DFT results

Task: estimate the r²SCAN result for CsKGa2H8 in R-3.
Answer: hole effective mass in the ab plane 3.3 m0 and m_h* along c 5.4 m0

Q: What does r²SCAN give for KSnVO5 in C2/c?
A: The m_h* along c is 2.5 m0, the hole effective mass along a* is 17 m0 and the hole mass along the b-axis is 21 m0.

Q: What does r²SCAN give for GaCr₅Se₈ in C2/m?
A: The hole effective mass along a direction 17° from [10−1] is 0.51 m0, the hole mass along the b-axis is 2.0 m0 and the hole effective mass along a direction 23° from [101] is 4.8 m0.

Task: estimate the r²SCAN result for Th(TeO₃)₂ in P2₁/c.
Answer: m_h at 10° to [001] 5.1 m0, hole mass along the b-axis 5.8 m0 and hole effective mass at 10° from the normal to the bc plane 10 m0